{"compound": "ordered Ga0.25Al0.75N", "space_group": "P-43m, no. 215", "system": "+5.4% shear strain between [001] and [110]", "method": "WC", "remark": "doubtful: the result may have an error that comes from the set-up or the analysis", "mean electron mass [m_e]": 0.43}
{"compound": "YIn5N6", "space_group": "P-3m1", "method": "rSCAN", "mean electron mass [m_e]": 0.12}
{"compound": "CsLi2Sb", "space_group": "Fm-3m, no. 225", "method": "r²SCAN", "mean electron mass [m_e]": 0.40}
{"compound": "Zn2SO4", "space_group": "P2/c, no. 13", "system": "-0.75% biaxial strain in the (001) plane", "method": "PBE+D3(BJ)", "mean electron mass [m_e]": 0.40}
{"compound": "HfSiO4", "space_group": "Imm2, no. 44", "system": "at 7.5 GPa", "method": "PBE", "mean electron mass [m_e]": 0.62}
{"compound": "MnZrO3", "space_group": "R-3", "system": "+1.6% uniaxial strain along [1-100], other dimensions held", "method": "PBEsol", "remark": "doubtful", "mean electron mass [m_e]": 2.39}
{"compound": "ordered Si0.5Ge0.5", "space_group": "C2/c, no. 15", "system": "at 1.5 GPa", "method": "PBE", "remark": "doubtful", "mean electron mass [m_e]": 0.27}
{"compound": "ordered InAl0.5Ga0.5O3", "space_group": "R3, no. 146", "method": "PBE", "mean electron mass [m_e]": 0.22}
{"compound": "ordered Hf0.5Ti0.5O2", "space_group": "Pc, no. 7", "system": "+1% biaxial strain in the (001) plane, other dimensions held", "method": "PBE", "mean electron mass [m_e]": 2.27}
{"compound": "SnSi4C5", "space_group": "R3m", "system": "-1% biaxial strain in the (0001) plane", "method": "PBE+D3", "mean electron mass [m_e]": 0.38}
{"compound": "PbCdSe2", "space_group": "P3m1, no. 156", "method": "PBE", "remark": "doubtful", "mean electron mass [m_e]": 0.37}
{"compound": "ordered AlP0.75As0.25", "space_group": "R3m, no. 160", "method": "PBE", "mean electron mass [m_e]": 0.33}